Computed values

Mo in Im-3m was studied in PBEsol + non-self-consistent spin-orbit coupling on rescaled r2SCAN geometries (remark: not checked against measurements), where its bulk ballistic conductance per area at 300 K (along [10-1]) equals 1.22 ×10¹⁵ S/m².

Within PBEsol + non-self-consistent spin-orbit coupling, Pt in Fm-3m, No. 225 (remark: not checked against measurements) is found to have a bulk ballistic conductance per area at 300 K (along [011]) of 1.76 ×10¹⁵ S/m².

Within r²SCAN, AlPt in P213, No. 198 (remark: not checked against measurements) is found to have a bulk ballistic conductance per area at 300 K (along [111]) of 0.202 ×10¹⁵ S/m².

Within PBEsol on rescaled r2SCAN geometries, IrAl in Pm-3m (remark: not checked against measurements) is found to have a bulk ballistic conductance per area at 300 K (along [10-1]) of 0.321 ×10¹⁵ S/m².

NbAs in I41md, No. 109 was studied in PBEsol on rescaled r2SCAN geometries (remark: not checked against measurements), where its bulk ballistic conductance per area at 300 K (along [010]) equals 0.0543 ×10¹⁵ S/m².

Within RPBE on rescaled r2SCAN geometries, WSi2 in I4/mmm, No. 139 (remark: not checked against measurements) is found to have a bulk ballistic conductance per area at 300 K (along [010]) of 0.131 ×10¹⁵ S/m².

AlRu in Pm-3m, No. 221 was studied in r²SCAN (remark: not checked against measurements), where its bulk ballistic conductance per area at 300 K (along [010]) equals 1.27 ×10¹⁵ S/m².

Within RPBE on rescaled r2SCAN geometries, RhSi in P213 (remark: not checked against measurements) is found to have a bulk ballistic conductance per area at 300 K (along [110]) of 0.104 ×10¹⁵ S/m².

Mo2N in I41/amd, No. 141 was studied in r²SCAN (remark: not checked against measurements), where its bulk ballistic conductance per area at 300 K (along [100]) equals 0.922 ×10¹⁵ S/m².

Within GGA-PBEsol, Co in P63/mmc, No. 194 (remark: not checked against measurements) is found to have a bulk ballistic conductance per area at 300 K (along [1-100]) of 1.09 ×10¹⁵ S/m².

Within PBEsol on rescaled r2SCAN geometries, Ir in Fm-3m, No. 225 (remark: not checked against measurements) is found to have a bulk ballistic conductance per area at 300 K (along [001]) of 2.06 ×10¹⁵ S/m².

Al in Fm-3m was studied in RPBE on rescaled r2SCAN geometries (remark: not checked against measurements), where its bulk ballistic conductance per area at 300 K (along [111]) equals 1.46 ×10¹⁵ S/m².

Within PBEsol on rescaled r2SCAN geometries, TaP in I41md, No. 109 (remark: not checked against measurements) is found to have a bulk ballistic conductance per area at 300 K (along [001]) of 0.0242 ×10¹⁵ S/m².

Within PBEsol + non-self-consistent spin-orbit coupling on rescaled r2SCAN geometries, Ta in Im-3m, No. 229 (remark: not checked against measurements) is found to have a bulk ballistic conductance per area at 300 K (along [110]) of 1.80 ×10¹⁵ S/m².

AlCu3 in Pmmn, No. 59 (with lattice parameters ordered a < b) was studied in r²SCAN (remark: not checked against measurements), where its bulk ballistic conductance per area at 300 K (along [001]) equals 0.944 ×10¹⁵ S/m².

Within PBEsol + non-self-consistent spin-orbit coupling on rescaled r2SCAN geometries, Ru in P63/mmc, No. 194 (remark: not checked against measurements) is found to have a bulk ballistic conductance per area at 300 K (along [11-20]) of 1.46 ×10¹⁵ S/m².

Within RPBE on rescaled r2SCAN geometries, NiSi2 in Fm-3m, No. 225 (remark: not checked against measurements) is found to have a bulk ballistic conductance per area at 300 K (along [011]) of 0.595 ×10¹⁵ S/m².

ZrN in Fm-3m, No. 225 was studied in PBEsol + non-self-consistent spin-orbit coupling on rescaled r2SCAN geometries (remark: not checked against measurements), where its bulk ballistic conductance per area at 300 K (along [100]) equals 1.05 ×10¹⁵ S/m².

ScAl3 in Pm-3m, No. 221 was studied in r²SCAN (remark: not checked against measurements), where its bulk ballistic conductance per area at 300 K (along [10-1]) equals 0.571 ×10¹⁵ S/m².

Within RPBE on rescaled r2SCAN geometries, WC in P-6m2 (remark: not checked against measurements) is found to have a bulk ballistic conductance per area at 300 K (along [0001]) of 0.229 ×10¹⁵ S/m².

Within PBEsol on rescaled r2SCAN geometries, CoSi in P213, No. 198 (remark: not checked against measurements) is found to have a bulk ballistic conductance per area at 300 K (along [111]) of 0.0779 ×10¹⁵ S/m².

Within PBEsol on rescaled r2SCAN geometries, NbSi2 in P6222, No. 180 (remark: not checked against measurements) is found to have a bulk ballistic conductance per area at 300 K (along [0001]) of 0.351 ×10¹⁵ S/m².

PtSi in Pnma was studied in PBEsol on rescaled r2SCAN geometries (remark: not checked against measurements), where its bulk ballistic conductance per area at 300 K (along [001]) equals 0.398 ×10¹⁵ S/m².